Computed values

a single Mn adatom at a close-packed step of Ni(100) was studied in transition-state theory on RPBE (remark: the same calculation in r2SCAN+rVV10 missed its lab check on barriers), where its single-path hop rate of a step-attached adatom along the step foot at 25 °C equals 3.5e+07 s⁻¹, its single-path hop rate of a step-attached adatom along the step foot at 100 °C equals 3.5e+08 s⁻¹, its single-path hop rate of a step-attached adatom along the step foot at 250 °C equals 4.7e+09 s⁻¹ and its single-path hop rate of a step-attached adatom along the step foot at 400 °C equals 2e+10 s⁻¹.
a single chromium adatom at a close-packed step of W(110) was studied in transition-state theory on r2SCAN+rVV10 (remark: this method missed its lab check on barriers; functionals disagree on its spin; the slab's magnetism may be an artefact), where its single-path hop rate of a step-attached adatom along the step foot at 25 °C equals 1.7e+06 s⁻¹, its single-path hop rate of a step-attached adatom along the step foot at 100 °C equals 3.1e+07 s⁻¹, its single-path hop rate of a step-attached adatom along the step foot at 250 °C equals 8.3e+08 s⁻¹ and its single-path hop rate of a step-attached adatom along the step foot at 400 °C equals 5.1e+09 s⁻¹.
Within transition-state theory on PBEsol, a single Ta atom adsorbed at the B step edge (triangular microfacet) of Ru(0001) (remark: the same calculation in r2SCAN+rVV10 missed its lab check on barriers) is found to have a single-path hop rate of a step-attached adatom along the step foot at 25 °C of 4.8 s⁻¹, a single-path hop rate of a step-attached adatom along the step foot at 100 °C of 1000 s⁻¹, a single-path hop rate of a step-attached adatom along the step foot at 250 °C of 450000 s⁻¹ and a single-path hop rate of a step-attached adatom along the step foot at 400 °C of 1.3e+07 s⁻¹.
a single Ni adatom at a close-packed step of Pt(100) was studied in transition-state theory on PBEsol with r2SCAN+rVV10's prefactor (remark: the same calculation in r2SCAN+rVV10 missed its lab check on barriers), where its single-path hop rate of a step-attached adatom along the step foot at 25 °C equals 0.82 s⁻¹, its single-path hop rate of a step-attached adatom along the step foot at 100 °C equals 310 s⁻¹, its single-path hop rate of a step-attached adatom along the step foot at 250 °C equals 260000 s⁻¹ and its single-path hop rate of a step-attached adatom along the step foot at 400 °C equals 1.1e+07 s⁻¹.